Q: What does PBEsol give for a-Ru$_{60}$Ta$_{15}$C$_{25}$ (prepared by the melt-quenching technique) (remark: some light atoms bonded to each other; a learned potential made the glass)?
A: The shortest Ta–Ta distance is 2.74 Å, the Ta–C distance of closest approach is 2.07 Å, the Ta–Ru distance of closest approach is 2.48 Å, the shortest C–C distance is 1.44 Å, the C–Ru distance of closest approach is 1.92 Å and the shortest Ru–Ru distance is 2.36 Å.